At the r2SCAN meta-GGA level, tetragonal Ir$_2$MgO$_6$ (No. 136) shows a shear modulus G of 99 GPa and a Young's modulus E of 259 GPa. According to r²SCAN+rVV10, the (110) surface of SrCdGeS4 (Ama2) has a χ (semilocal DFT) of 3.83 eV and a semi-local DFT ionization potential (IP) of 6.47 eV. According to r2SCAN meta-GGA, Lu8Ge3VO20 (P1) has a shear modulus G of 54 GPa and a Young's modulus E of 132 GPa. According to r2SCAN meta-GGA, rhombohedral Ca$_2$PCl (No. 166) has a shear modulus G of 24.1 GPa and a Young's modulus E of 60.1 GPa.